{"compound": "unsupported 4-cation-layer HfO₂ (100) slab cleaved from the centrosymmetric orthorhombic Pbcn phase", "system": "indexed on a 4.9 × 5.7 × 5.2 Å cell, bare", "method": "r2SCAN+rVV10", "remark": "not checked against measurements; the k-mesh can miss a band edge", "electron affinity (from the bulk band edge, mean of both faces) [eV]": 2.77}